Computed values

1. InGaPSb in P2_1/m, No. 11: GGA-PBEsol formation enthalpy 0.00 eV atom⁻¹
2. NaRbTe in P-62m, No. 189: r²SCAN theoretical energy band gap 1.48 eV
3. RuIr3 in I4/mmm, No. 139: LDA N(E) within ~0.2 eV of EF 0.888 states/eV per atom, avg. Fermi velocity vF 6.551 10⁵ m/s
4. In5Ga2P3Sb4 in R3m, No. 160: GGA-PBEsol B0 51 GPa
5. wurtzite BeS in P63mc: HISS theoretical energy band gap 5.12 eV [lab value: BeS (F-43m): band gap 5.5 eV]
6. BaAgSbSe3 in P2_1/m, No. 11: GGA-PBEsol B0 40 GPa
7. CoNi3 in P4/mmm, No. 123: LDA theoretical energy band gap 0.00 eV
8. AgHg2InSe4 in I-42m, No. 121: GGA-PBEsol formation enthalpy -0.29 eV atom⁻¹